{"compound": "NbV3Fe4Sb4", "space_group": "P-43m", "method": "HSE06", "remark": "doubtful: it includes the strain energy of another functional's geometry", "energy of mixing from NbFeSb and VFeSb in the F-43m structure [meV/atom]": 11.19}